Computed values

B3 beryllium monosulfide (biaxial ε∥ = -1.5%, (111) plane) was studied in r²SCAN, where its minimum optical phonon frequency ω_min at the Γ point (imaginary modes negative) equals 564.0 1/cm, its directionally averaged lattice thermal conductivity κL at 300 K equals 171.0 W/mK, its lattice thermal conductivity κ⊥ (normal to c) at 300 K equals 172.3 W/mK, its κph ∥ c at 300 K equals 168.4 W/mK and its orientation-averaged phonon thermal conductivity at 300 K for isotopically pure material equals 187.7 W/mK. GaRuSr2O6 [#225] was studied in HSE (remark: not the ground state), where its E_f equals -2.1 eV atom⁻¹. Within MACE-MPA-0 (machine-learned potential), Co3Pt2 [#166] (same cell size and shape as Pt2Cu3) (remark: without LO-TO splitting) is found to have a top zone-centre optical mode of 232 1/cm. Within DFT-LDA, NiGe2 (nickel digermanide) [#58] is found to have a calculated bandgap of 0.0 eV. LiRh2Ti [#123] (same cell size and shape as TiRh2Zn) was studied in r2SCAN+rVV10, where its calculated bandgap equals 0.0 eV. Within GW (G0W0 from HSE06), Al2Ga2InN5 [#8] is found to have a calculated minimum direct band gap of 3.259 eV. Within r²SCAN, Sn3CdSe4 [#123] is found to have a minimum optical phonon frequency ω_min at the Γ point (imaginary modes negative) of -34.81 1/cm. Sc3In2Al2N7 [R-3m] (+2% biaxial strain in the (0001) plane, other dimensions held) was studied in PET-OMat-S (machine-learned potential), where its strain energy equals 13.08 meV atom⁻¹ and its mean biaxial stress (tension positive) equals 9.085 GPa. Within DFT-LDA, CdMgO2 [#122] (remark: doubtful: it includes the strain energy of another functional's geometry) is found to have an energy relative to the R-3m phase of 63.17 meV atom⁻¹. Ti5Pt3 [P-4m2] was studied in HSE, where its calculated bandgap equals 0.0 eV. Within DFT-LDA, SrCaCl2 [R-3m] is found to have a N(E) within ~0.2 eV of EF of 0.319 states/eV per atom, a ⟨vF⟩ of 2.736 10⁵ m/s, a Hill-averaged shear modulus GH of 5.52 GPa, an E_Hill of 15.66 GPa, a C11 of 38.13 GPa and a C12 of 22.52 GPa. Within GGA-PBEsol, Ba4AsBiO [#107] is found to have a bulk modulus B of 36 GPa. CuIrLa [#74] was studied in HSE, where its calculated bandgap equals 0.0 eV. ZrNi2Si2 [I4/mmm] was studied in HSE (remark: without LO-TO splitting), where its top zone-centre optical mode equals 486 1/cm. Sn4Si3C [P3m1] (+1.5% biaxial strain in the (0001) plane) was studied in GAM, where its N(E) within ~0.2 eV of EF equals 0.085 states/eV per atom, its strain energy equals 4.458 meV atom⁻¹ and its mean biaxial stress (tension positive) equals 2.022 GPa. Within r²SCAN, MoW2Si6 [#21] (remark: without LO-TO splitting) is found to have a top zone-centre optical mode of 423 1/cm.